First-principles data

| Compound | Space group | Method | Result |
|---|---|---|---|
| Ba2SrCaO4 | P2/m, No. 10 | HSE06 hybrid DFT | calculated Eg (direct) 3.75 eV; calculated Eg (with SOC) 3.70 eV |
| C15H18N2O | P1, No. 1 | HSE06 hybrid DFT | calculated Eg (direct) 4.86 eV; calculated Eg (with SOC) 4.59 eV |
| Ag2ZnBr2Cl2 | Pmn2_1, No. 31 | r2SCAN+rVV10 | calculated Eg (direct) 2.58 eV |
| Tl3NpF7 | Cm, No. 8 | r2SCAN meta-GGA | calculated Eg (direct) 1.93 eV; calculated Eg (with SOC) 1.78 eV |